Compound	Case	Functional	Remark	Result
(2×2)-O_hcp/Ru(0001) at θ_O = 0.25	N atom (in C8H20N2Si; bonded to H, C and Si, and to Ru of the surface) of reacted SiH2(NHtBu)2 (split into C8H20N2Si (on O and Ru) and 2 × H (on Ru)), coverage = 0.57/nm2	r2SCAN ΔSCF on r2SCAN+rVV10 geometries	not checked against measurements; other products may be lower	core-level N 1s binding-energy shift (relative to N bonded to H, C and Si in gaseous SiH2(NHtBu)2, after adding the adsorbate-free surface's work function) -0.06 eV; initial-state part of the N 1s shift (relative to N bonded to H, C and Si in gaseous SiH2(NHtBu)2, after adding the adsorbate-free surface's work function) 2.60 eV; final-state (screening) part of the N 1s shift (relative to N bonded to H, C and Si in gaseous SiH2(NHtBu)2, after adding the adsorbate-free surface's work function) -2.66 eV
amorphous InGaZnO4 with 6.9 OH per nm²	N atom (in C8H23N2Si; bonded to 2 C and Si, and to Ga of the surface) of reacted SiH2(NEt2)2 (turned into C8H23N2Si (with H from the slab, on Ga and O)), coverage 0.43 per nm²	PBEsol ΔSCF on r2SCAN+rVV10 geometries	not checked against measurements; one small patch, and a learned potential made the glass; the surface is metastable, as it has a lower form; other products may be lower	N 1s binding energy shift with respect to N bonded to 2 C and Si in vapour-phase SiH2(NEt2)2 0.10 eV
GaN/Si3N4 heterostructure formed on the polar surfaces of GaN	N atom (bonded to 3 Si at 1.71 to 1.77 Å; 3.6 Å from the defect's centre; 5.3 Å into the amorphous Si3N4 from the interface at the N face (000-1) of GaN) at an N vacancy (charge +1; 3.7 Å into the amorphous Si3N4 from the interface at the Ga face (0001) of GaN) in a stack	HSE06 ΔSCF	atoms' shifts narrowly missed their lab check; one small model of the interface; includes a wider rearrangement of the stack; a lower structure may be missing	defect-induced shift in the N 1s binding energy of the same atom 0.08 eV
Al2O3 layer on the (0001) surface of GaN	N atom (bonded to 4 Ga at 1.89 to 1.96 Å; 3.4 Å from the defect's centre; 1.6 Å into the GaN from the interface at the Ga face (0001) of GaN) at an N vacancy with added F (charge 0; 0.4 Å into the GaN from the interface at the Ga face (0001) of GaN) in a stack	PBEsol ΔSCF on HSE06 geometries	atoms' shifts narrowly missed their lab check; one small model of the interface; the glass has partly ordered	defect-induced shift in the N 1s binding energy of the same atom 0.26 eV; initial-state N 1s binding energy shift relative to the same atom in the defect-free structure 0.32 eV; screening part of the defect-induced N 1s core-level shift (same atom, with vs. without the defect) -0.06 eV
(110) surface of molybdenum with a 2×1 superstructure of oxygen in threefold hollows at half-monolayer coverage	N atom (in C9H17N2Zr; bonded to 2 C and Zr) of reacted ZrCp(NMe2)3 (split into C9H17N2Zr (on Mo and O) and C2H6N (on Mo)), coverage = 0.89/nm2	PBEsol ΔSCF on r2SCAN+rVV10 geometries	not checked against measurements; other products may be lower	core-level N 1s binding-energy shift (relative to N bonded to 2 C and Zr in gaseous ZrCp(NMe2)3, a mean over 3 such atoms, after adding the adsorbate-free surface's work function) 0.23 eV
hydroxyl-covered wurtzite-type ZnO(0001) bearing 5.6 bridge-bonded OH groups per square nanometer	N atom (in C4H13N2OSn; bonded to 2 C and Sn) of the adsorbed product of the step O-Sn(NMe2)3* + H2O → O-Sn(NMe2)2(OH)* + HNMe2 (earlier: Sn(NMe2)4 binds at O-H and loses NMe2 as HNMe2), coverage = 0.92/nm2	PBEsol ΔSCF on r2SCAN+rVV10 geometries	not checked against measurements; the slab has an unscreened polarization field; the product may have lower forms	XPS chemical shift of N 1s relative to nitrogen bonded to 2 C and Sn in gaseous tetrakis(dimethylamino)tin -2.25 eV
GaN	complex formed by an In dopant on a Ga site and a Sc dopant on a Ga site, charge 0, atom: N with 2 Ga at 1.92 Å, 1 Sc at 2.05 Å and 1 In at 2.10 Å, 2.1 Å from the defect	r2SCAN ΔSCF	such values missed their lab check	N 1s BE shift vs. pristine crystal -0.48 eV; initial-state term of ΔE_B(N 1s) (defective minus perfect crystal) -0.46 eV; core-hole screening component of the nitrogen 1s XPS chemical shift vs. the defect-free crystal -0.02 eV
amorphous HfO2 with 6.7 F atoms/nm²	N atom (bonded to H and 2 Si, and to Hf of the surface) of intact adsorbed SiMe3(NHSiMe3), coverage = 0.84/nm2	PBEsol ΔSCF on r2SCAN+rVV10 geometries	not checked against measurements; one small patch, and a learned potential made the glass; the surface is metastable, as it has a lower form	N 1s core-level binding energy shift relative to N bonded to H and 2 Si in SiMe3(NHSiMe3) vapor 0.86 eV
bare Rh(111)	N atom (bonded to 3 C and Al) of intact adsorbed AlH3(NMe3), coverage 1.01 per nm²	RPBE ΔSCF on r2SCAN+rVV10 geometries	not checked against measurements; partly dissociated, with a bond stretched by over 18%; the hole is probably overscreened in this small cell	core-level N 1s binding-energy shift (relative to N bonded to 3 C and Al in gaseous AlH3(NMe3), after adding the adsorbate-free surface's work function) 0.66 eV
adsorbate-free Pt(111)	N atom (in C6H18N3Ti; bonded to 2 C and Ti, and to Pt of the surface; one of 2 alike) of the adsorbed product of the step Ti(NMe2)4 → Ti(NMe2)3* + NMe2*, coverage = 0.94/nm2	r2SCAN ΔSCF on r2SCAN+rVV10 geometries	not checked against measurements; the program warned about the relaxation's electronic state; the product may have lower forms	N 1s BE shift vs. N bonded to 2 C and Ti in Ti(NMe2)4(g) (adsorbate-free surface WF added) 1.39 eV; initial-state part of the N 1s shift (relative to N bonded to 2 C and Ti in gaseous Ti(NMe2)4, after adding the adsorbate-free surface's work function) 3.84 eV; final-state (screening) part of the N 1s shift (relative to N bonded to 2 C and Ti in gaseous Ti(NMe2)4, after adding the adsorbate-free surface's work function) -2.45 eV
bare Si(100), with buckled dimers (p(2×2))	N atom (bonded to 2 C and Zr, and to Si of the surface; one of 2 alike) of intact adsorbed Zr(NEtMe)4, coverage 0.42 per nm²	HSE06 ΔSCF on r2SCAN+rVV10 geometries	not checked against measurements; partly dissociated, with a bond stretched by over 18%	N 1s binding energy minus that of N bonded to 2 C and Zr in gas-phase Zr(NEtMe)4 1.48 eV
nitrided SiO2 on Si(001)	N atom (bonded to 3 Si at 1.73 to 1.83 Å; 3.2 Å from the defect's centre; 0.3 Å into the amorphous SiO2 from the interface) at a Si dangling bond (backed by three Si) with N in place of the Si (charge 0; 1.8 Å into the Si from the interface) in a stack	r2SCAN ΔSCF on HSE06 geometries	atoms' shifts narrowly missed their lab check; one small model of the interface	defect-induced shift in the N 1s binding energy of the same atom 0.10 eV
AlN	complex formed by a Zn dopant on an Al site and a vacancy on the N sublattice, charge -2, atom: N with 3 Al at 1.83 to 1.86 Å and 1 Zn at 2.08 Å, 2.1 Å from the defect	r2SCAN ΔSCF	such values missed their lab check	N 1s BE shift vs. pristine crystal -1.78 eV; initial-state term of ΔE_B(N 1s) (defective minus perfect crystal) -1.46 eV; core-hole screening component of the nitrogen 1s XPS chemical shift vs. the defect-free crystal -0.32 eV